First-principles data

bilayer of GaSe-type Ga2SSe (Se-Ga-Ga-S from the bottom) on HfS2 midway between AbC AccA and AbC BaaB stacking, stacking listed bottom to top, anions in uppercase, layers strained to a common in-plane lattice constant by r2SCAN+rVV10 (remark: not checked against measurements) -> energy relative to AbC AccA stacking 18.14 meV per unit cell, vdW gap d_vdW (atomic plane to atomic plane) 3.299 angstrom, ΔV (top vacuum − bottom vacuum) -180.7 mV